{"compound": "CeS8Sn3", "space_group": "Pm-3m", "method": "MS1", "remark": "doubtful: the cell and its end members may not have kept one structure", "energy of mixing from CeS2 and SnS2 in the Fm-3m structure [meV/atom]": 13.54}